At the r²SCAN level, an In atom (neighbours O at 2.10, 2.11 and 2.19 Å; nearest metal Ga at 3.35 Å; 2.1 Å from the defect) with the most spin in its sphere at an O vacancy holding one H (charge 0; as H on metal; the missing O was bonded to 2 In and 1 Zn; nearest metals In at 2.1 Å, Zn at 2.2 Å, In at 2.4 Å, Ga at 3.1 Å and Ga at 3.8 Å) in InGaZnO4 in a low-density amorphous state at 4.75 g/cm³ (remark: a learned potential made the glass; it may ionize in a larger cell; this form is never the stable one in HSE06) shows a l = 0 component of the spin population in the atom's PAW augmentation sphere of 0.214 electrons, a l = 1 projected spin population in the atom's PAW augmentation sphere of 0.077 electrons and an on-site d spin population (PAW sphere) of -0.002 electrons.
At the HSE06 on r²SCAN geometries level, a Zn atom (neighbours O at 1.96 and 2.01 Å; H at 1.63 Å; nearest metal Zn at 2.64 Å; 1.63 Å from the defect) at an O vacancy with one H 2.1 Å away (charge 0; as H on metal; the missing O was bonded to 1 In, 1 Ga and 2 Zn; the metals nearest to the vacant site are Zn at 1.6 Å, Zn at 1.9 Å, In at 2.2 Å, Ga at 3.0 Å and Ga at 3.5 Å) in amorphous In-Ga-Zn oxide (In:Ga:Zn = 1:1:2) (remark: a learned potential made the glass; it may ionize in a larger cell; this form is never the stable one in HSE06) shows a l = 0 component of the spin population in the atom's PAW augmentation sphere of 0.042 electrons, a l = 1 projected spin population in the atom's PAW augmentation sphere of 0.066 electrons and an on-site d spin population (PAW sphere) of 0.007 electrons.
According to LAK on r²SCAN geometries, a Ga atom (neighbours O at 1.85, 1.92, 1.92, 1.94 and 2.02 Å; nearest metal Ga at 2.88 Å; 4.95 Å from the defect) at an O vacancy with one H 2.3 Å away (charge 0; as H on metal; the missing O was bonded to 3 Ga; the metals nearest to the vacant site are Ga at 1.8 Å, Ga at 2.0 Å, Ga at 2.2 Å, Ga at 3.1 Å and Zn at 3.4 Å) in amorphous Ga-Zn oxide (Ga:Zn = 5:1) (remark: a learned potential made the glass; this form is never the stable one in HSE06) has a l = 0 component of the spin population in the atom's PAW augmentation sphere of 0.003 electrons, a l = 1 projected spin population in the atom's PAW augmentation sphere of 0.002 electrons and an on-site d spin population (PAW sphere) of 0.001 electrons.
According to LAK on r²SCAN geometries, an O atom (neighbours Ga at 1.86 Å (which has 4 O), In at 2.20 Å (6 O), In at 2.30 Å (3 O), In at 2.56 Å (6 O); 5.27 Å from the defect) at an O vacancy holding one H (charge 0; as H on metal; the missing O was bonded to 3 In and 1 Ga; nearest metals Ga at 2.1 Å, In at 2.5 Å, In at 2.7 Å, In at 3.2 Å and In at 3.2 Å) in amorphous indium gallium oxide with an atomic In:Ga ratio of 1:1 (remark: a learned potential made the glass; this form is never the stable one in HSE06) has a l = 0 component of the spin population in the atom's PAW augmentation sphere of 0.005 electrons and a l = 1 projected spin population in the atom's PAW augmentation sphere of 0.049 electrons.
At the r²SCAN level, an In atom (neighbours O at 2.09, 2.09, 2.15, 2.20 and 2.24 Å; nearest metal In at 3.26 Å; 4.94 Å from the defect) at an O vacancy holding one H (charge 0; as H on metal; the missing O was bonded to 1 In and 2 Ga; nearest metals Ga at 1.8 Å, Ga at 2.0 Å, In at 2.4 Å, Zn at 3.3 Å and In at 3.6 Å) in amorphous indium gallium zinc oxide with an atomic ratio of In:Ga:Zn = 1:3:2 (remark: a learned potential made the glass; this form is never the stable one in HSE06) shows a l = 0 component of the spin population in the atom's PAW augmentation sphere of 0.004 electrons, a l = 1 projected spin population in the atom's PAW augmentation sphere of 0.000 electrons and an on-site d spin population (PAW sphere) of 0.001 electrons.
According to r²SCAN, a Zn atom (neighbours O at 1.96, 1.98, 2.01 and 2.05 Å; nearest metal Ga at 2.71 Å; 6.53 Å from the defect) at an O vacancy holding one H (charge 0; as H on metal; the missing O was bonded to 2 Ga and 1 Zn; nearest metals Ga at 1.6 Å, Zn at 1.8 Å, Ga at 3.0 Å, Zn at 3.3 Å and Ga at 3.4 Å) in amorphous gallium zinc oxide with an atomic Ga:Zn ratio of 2:1 (remark: a learned potential made the glass; this form is never the stable one in HSE06) has a l = 0 component of the spin population in the atom's PAW augmentation sphere of 0.001 electrons, a l = 1 projected spin population in the atom's PAW augmentation sphere of 0.000 electrons and an on-site d spin population (PAW sphere) of 0.002 electrons.
According to r²SCAN, a Zn atom (neighbours O at 1.87, 1.91, 1.95 and 2.31 Å; nearest metal Zn at 2.59 Å; 4.52 Å from the defect) at an O vacancy holding one H (charge 0; as H on metal; the missing O was bonded to 5 Zn; nearest metals Zn at 2.0 Å, Zn at 2.2 Å, Zn at 2.2 Å, Zn at 2.4 Å and Zn at 2.5 Å) in amorphous Ga-Zn oxide (Ga:Zn = 1:5) (remark: a learned potential made the glass; it may ionize in a larger cell; this form is never the stable one in HSE06) has a l = 0 component of the spin population in the atom's PAW augmentation sphere of 0.005 electrons, a l = 1 projected spin population in the atom's PAW augmentation sphere of 0.003 electrons and an on-site d spin population (PAW sphere) of 0.002 electrons.
At the LAK on r²SCAN geometries level, a Ga atom (neighbours O at 1.87, 1.87, 2.07 and 2.12 Å; nearest metal Ga at 2.97 Å; 3.71 Å from the defect) with the most spin in its sphere at an O vacancy holding one H (charge 0; as H on metal; the missing O was bonded to 1 In and 2 Ga; nearest metals Ga at 1.8 Å, Ga at 2.2 Å, In at 2.2 Å, Ga at 2.9 Å and Ga at 3.3 Å) in amorphous indium gallium oxide with an atomic In:Ga ratio of 1:5 (remark: a learned potential made the glass; it may ionize in a larger cell; this form is never the stable one in HSE06) shows a l = 0 component of the spin population in the atom's PAW augmentation sphere of 0.148 electrons, a l = 1 projected spin population in the atom's PAW augmentation sphere of 0.104 electrons and an on-site d spin population (PAW sphere) of 0.007 electrons.
At the r²SCAN level, an O atom (neighbours Ga at 1.90 Å (which has 4 O), Zn at 1.99 Å (3 O), Zn at 2.12 Å (4 O), Ga at 2.34 Å (4 O); 2.42 Å from the defect) at an O vacancy (charge +1; the missing O was bonded to 2 Ga and 1 Zn; nearest metals Ga at 1.7 Å, Zn at 1.7 Å, Ga at 2.9 Å, Ga at 3.1 Å and Ga at 3.3 Å) in amorphous indium gallium zinc oxide with an atomic ratio of In:Ga:Zn = 1:4:1 (remark: a learned potential made the glass; this form is never the stable one in HSE06) shows a l = 0 component of the spin population in the atom's PAW augmentation sphere of 0.017 electrons and a l = 1 projected spin population in the atom's PAW augmentation sphere of 0.115 electrons.